Computed values

* InGaZnO₄ (amorphous, low density, 5.24 g/cm³), Zn atom (bonded to 5 O; 3.77 Å from the defect) at interstitial H (charge +1; as a hydroxyl; nearest metals Zn at 2.5 Å, Zn at 2.6 Å, Zn at 2.6 Å, In at 2.7 Å and In at 3.2 Å): LAK on r2SCAN geometries (remark: such values missed their lab check; a learned potential made the glass; includes a lasting rearrangement of the glass) C_Q(⁶⁷Zn) 18.6 MHz
* monoclinic HfO₂, substitutional Nb on the Hf site, charge -1, spin 1, about C1 symmetry, nucleus: Hf with 7 O at 2.06 to 2.25 Å, 3.38 Å from the atom with the most spin: PBEsol on HSE06 geometries local spin population from Voronoi analysis 0.025 electrons
* non-crystalline Ga₂O₃, O atom (bonded to 3 Ga at 1.81 to 1.90 Å), quenched, defect-free, sample ID 4: r2SCAN (remark: such values missed their lab check; a learned potential made the glass) ¹⁷O QCC (C_Q) 5.19 MHz, quadrupolar asymmetry parameter η_Q 0.27
* N₂H₄(ads) → NH₂NH(ads) + H(ads) on Mo(110) at a NH precoverage of 12.5 nm⁻², 1.12 nm² of surface per periodic cell: r2SCAN+rVV10//rev-vdW-DF2 (remark: not checked against measurements) reaction energy for separately adsorbed reactants and products -0.53 eV
* coincidence interface of Mo(110) with N-terminated TiN(111), commensurate 14:13 interface supercell, rotated 0.8°, TiN strained 0.2%/-2.7%: RPBE (remark: not checked against measurements; an idealized interface) energy per unit area to cleave the Mo just behind its interfacial layer 5.08 J/m2
* the gas-phase reaction MoBr3 → MoBr2 + Br: a collision-limit estimate on r2SCAN-D4//PBE0-D3(BJ) with Lindemann falloff (remark: not checked against measurements) log10 of the upper-bound first-order rate constant (s⁻¹) at 300 °C under 100 Pa of N₂ -16.6
* alpha-Al₂O₃, Cu–N complex (Cuᵢ–N_O), lowest-energy configuration for each charge state: DD-r2SCAN (remark: the supercell may bias an open shell's anisotropy; not checked against measurements) lowest diagonal component of the elastic dipole tensor in its principal axes, for charge state +2 and a Fermi level at the valence band edge (positive if it swells the crystal) 9.9 eV, middle principal elastic dipole moment at charge +2, Fermi level at VBM (sign convention: positive expands the crystal) 10.7 eV, maximum eigenvalue of the elastic dipole tensor P_ij for q = +2 and E_F = E_VBM (positive = expansive) 43.3 eV
* polar orthorhombic (Pca21) HfO₂ with Ce on 6.25% of the cation sites, (111) film, +3% biaxial strain, one Hf₃₀Ce₂O₆₄ SQS, lowest-barrier unconstrained switching path found, 32 f.u.: HSE06 on r2SCAN+rVV10 geometries (remark: not checked against measurements) ferroelectric switching barrier 21.8 meV per formula unit